NiP4O11 in P21/c / HSE / magnitude of the largest Ni magnetic moment within atomic spheres: 1.76 μ_B